With r²SCAN, we obtain for AlH3 (space group Pnnm) a number of electrons in occupied 3p states per Al atom of 1.6, a centroid of the occupied Al 3p PDOS (E_VBM = 0) of -3.43 eV, a number of electrons in occupied 1s states per H atom of 1.2 and a centroid of the occupied H 1s PDOS (E_VBM = 0) of -2.93 eV.

With r²SCAN, we obtain for TbCu2Ge2 (space group I4/mmm) a number of electrons in occupied 5d states per Tb atom of 2.3, a Tb 5d-band center vs. E_F (occupied states) of -2.92 eV, a number of electrons in occupied 3d states per Cu atom of 9.7, a Cu 3d-band center vs. E_F (occupied states) of -3.65 eV, a number of electrons in occupied 4s states per Ge atom of 1.4 and a Ge 4s-band center vs. E_F (occupied states) of -9.43 eV.

Calculations on monoclinic C₄HN₇O₃ (space group P2₁/c) with r2SCAN+rVV10 yield a number of electrons in occupied 2p states per C atom of 2.0, a centroid of the occupied C 2p PDOS (E_VBM = 0) of -5.48 eV, a number of electrons in occupied 1s states per H atom of 0.3, a centroid of the occupied H 1s PDOS (E_VBM = 0) of -7.94 eV, a number of electrons in occupied 2p states per O atom of 4.1 and a centroid of the occupied O 2p PDOS (E_VBM = 0) of -4.90 eV.

With r²SCAN, we obtain for GaNb3O9 (space group Pmc21) a number of electrons in occupied 2p states per O atom of 4.8 and a centroid of the occupied O 2p PDOS (E_VBM = 0) of -2.23 eV.

With r²SCAN, we obtain for monoclinic MgSc₂Ta₃N₆ (space group C2/m) a number of electrons in occupied 3d states per Sc atom of 1.6, a Sc 3d-band center vs. E_F (occupied states) of -4.31 eV, a number of electrons in occupied 5d states per Ta atom of 3.2, a Ta 5d-band center vs. E_F (occupied states) of -4.44 eV, a number of electrons in occupied 2p states per N atom of 4.3 and a N 2p-band center vs. E_F (occupied states) of -5.28 eV.

With r²SCAN, we obtain for monoclinic MgCu₃Zn₉ (space group C2/m) a number of electrons in occupied 3d states per Cu atom of 9.8, a Cu 3d-band center vs. E_F (occupied states) of -3.76 eV, a number of electrons in occupied 3d states per Zn atom of 10 and a Zn 3d-band center vs. E_F (occupied states) of -7.95 eV.

Calculations on cubic HfCoNiAl (space group F-43m) with r²SCAN yield a number of electrons in occupied 3p states per Al atom of 2.6 and an Al 3p-band center vs. E_F (occupied states) of -3.43 eV.

With r2SCAN+U, we obtain for tetragonal Sr₂SmCu₂TaO₈ (space group P4/mmm) a number of electrons in occupied 5d states per Sm atom of 1.3, a centroid of the occupied Sm 5d PDOS (E_VBM = 0) of -3.08 eV, a number of electrons in occupied 3d states per Cu atom of 9.2, a centroid of the occupied Cu 3d PDOS (E_VBM = 0) of -3.53 eV, a number of electrons in occupied 5d states per Ta atom of 2.4 and a centroid of the occupied Ta 5d PDOS (E_VBM = 0) of -4.61 eV.